DFT results

Sc3Co2Cd (P4/mmm)
functional: DFT-r2SCAN
heat of formation: -0.34 eV atom⁻¹

tetragonal O4 Si2 Zr3 (I4/mmm)
functional: DFT-PBE
bulk modulus B: 170 GPa

orthorhombic Ca1 La1 O4 Sc1 (Cmc2₁)
functional: DFT-PBE
density: 4.74 g cm⁻³
energy relative to the most stable decomposition products: 80 meV per atom
cohesive energy E_c: 6.52 eV atom⁻¹

orthorhombic Ag1 Rb2 Sb1 (Cmcm)
functional: DFT-HSE06
computed band-gap energy: 1.79 eV

Ca2AlSbO6 (P21/c)
functional: DFT-r2SCAN
average volume per atom: 11.0 Å3/atom

monoclinic Ag4 K2 Se3 (C2/m)
functional: DFT-HSE06
magnetic moment per atom: 0.00 μ_B/atom

cubic Cl6 Cs2 Ta1 (Fm3̄m)
functional: r2SCAN+rVV10
density: 4.11 g cm⁻³
energy relative to the most stable decomposition products: -35 meV per atom
cohesive energy E_c: 4.02 eV atom⁻¹

triclinic I2 S14 Se2 (P1̄)
functional: r2SCAN+D4
heat of formation: 0.02 eV atom⁻¹